Simulation summary

Compound  Symmetry  Method  Shear elastic modulus [GPa]  E-modulus [GPa]
Lu2ZnSe4  Pnma, no. 62  r2SCAN+rVV10  29  76
CuInZr2S6  P2_1/m, no. 11  r2SCAN+rVV10  24  62
Mg2PdAg  Fm-3m  DFT (r2SCAN)  33  88
SrMnTeO6  P312, no. 149  DFT (r2SCAN)  54  138
La2Pd6Si  R-3m, no. 166  DFT (r2SCAN)  35  96
MnFe3Si4  Im-3m, no. 229  DFT (r2SCAN)  150  380
Sc6TaTe7I7  P-3, no. 147  r2SCAN+D4  12  30
CaCd3Sb4O14  R-3m, no. 166  r2SCAN+rVV10  97  247
Pd5Hg  C2/m, no. 12  DFT (LDA)  47  130
Zr13N15  C2/m, no. 12  DFT (r2SCAN)  135  340
Ge34Sb5  P-1  r2SCAN+rVV10  38  95
Ti2CrSi6  C222, no. 21  DFT (r2SCAN)  139  322
ZrGeAs  P4/nmm, no. 129  DFT (r2SCAN)  66  166
Ni4Cu4Bi3Sb  Fm-3m, no. 225  DFT (r2SCAN)  38  101
CdSc2Se4  Fd-3m, no. 227  r2SCAN+rVV10  21  57
NiPd3Si4  Pmc2_1, no. 26  DFT (r2SCAN)  72  190